We ran DFT (PBEsol) on Co1 Fe5 Ni1 Pt1 (P4/mmm, tetragonal) and found that its electronic DOS in a window of about ±0.2 eV centered on the Fermi energy is 1.012 states/eV per atom, its spin polarization near EF is -40.43 % and its maximum local spin moment is 2.594 μB.
When In3 O6 Sc1 (R3, rhombohedral) ((0001)-plane biaxial strain: -1.5%) is calculated with WC, the ΔE vs. the undeformed cell is 5.586 meV per atom and the average in-plane stress (tensile positive) is -4.768 GPa.
When rhombohedral perovskite LaNiO3 is calculated with PBE+U, the cell length a is 5.564 Å and the c lattice constant is 13.14 Å. In the lab, it shows a = 5.452, c = 13.157 Å (rhombohedral perovskite).
We ran DFT (PBEsol) on Cd1 Mg1 S3 Zn1 (P3m1, trigonal) and found that its formation energy per atom is -0.84 eV per atom.
We ran PET-OMat-S+D3(BJ) (machine-learned potential) on CdZnO2 (P3m1) (at 20 GPa) and found that its lowest optical-branch frequency at the BZ center (negative for an imaginary mode) is -39.71 cm-1.
When cesium calcium iodide (Pnma, orthorhombic) (in the RbCaI3 lattice) is calculated with PBE0@PBE, the calculated Eg^dir is 5.336 eV.
When B1 Ga1 P2 (R3m, rhombohedral) is calculated with PBEsol+D3(BJ), the formation energy per atom is -0.11 eV per atom.
When Bi2 Te1 (P4/nmm, tetragonal) is calculated with r2SCAN+D3(BJ), the electronic DOS in a window of about ±0.2 eV centered on the Fermi energy is 0.551 states/eV per atom.
When K3 Nb2 O9 Ta1 (Amm2, orthorhombic) ((100)-plane biaxial strain: +1.5%) is calculated with r2SCAN meta-GGA, the cell length a is 3.950 Å, the cell parameter along the b axis is 17.33 Å, the c lattice constant is 5.791 Å, the density is 5.263 g/cc, the mean nearest-neighbor separation is 2.076 Å and the shortest K–neighbor distance in the first coordination shell is 2.744 Å.
We ran DFT (PBEsol) on B1 Ga1 Sb2 (P-4m2, tetragonal) and found that its density is 5.916 g/cc, its mean nearest-neighbor separation is 2.401 Å, its cell length a is 3.965 Å, its c lattice constant is 5.785 Å and its mean bond length between the B site and its 4 nearest neighbours is 2.342 Å.
We ran AM05 on Bi2 Ca1 O6 Sn1 (R-3, rhombohedral) ((0001)-plane biaxial strain: +1.5%) and found that its cell volume per atom is 15.4 A^3/atom.
We ran RPBE on Al2 La1 O6 Sc1 (P4/mmm, tetragonal) and found that its formation energy per atom is -2.87 eV per atom.
We ran DFT-LDA on Al3N2P (Imm2) and found that its Debye temperature (elastic) is 737.3 K.
When Ag1 Cu2 Pt1 (R-3m, rhombohedral) (under uniaxial strain of +1.6% in the [0001] direction) is calculated with EAM (force field), the ΔE vs. the undeformed cell is 1.866 meV per atom and the stress along the uniaxial loading direction (positive for tension) is 2.697 GPa.
We ran PET-OMat-S (machine-learned potential) on Li1 S1 Sc1 Te1 (Pmm2, orthorhombic) (remark: without LO-TO splitting) and found that its maximum zone-center phonon frequency (no LO-TO splitting) is 390 cm-1.
When Cr1 Ge1 Li1 O4 (Pnma, orthorhombic) is calculated with PBE+U, the maximum local spin moment is 2.950 μB.